Simulation summary

HSE06 hybrid DFT run on N_O-H complex near the a-HfO2/a-In2O3 interface, 0.6 Å deep in a-In2O3, measured from interface 1 (remark: one site in one model; a metastable level; the glass itself may hold the carrier; the passivant doesn't stay bonded at the defect; includes a wider rearrangement of the stack; an unsure charge correction; its depth differs with its charge; this method missed its lab check) finished: ε(+5/+4) − E_VBM, a-In2O3 = 2.04 eV, ε(+4/+3) − E_VBM, a-In2O3 = 1.97 eV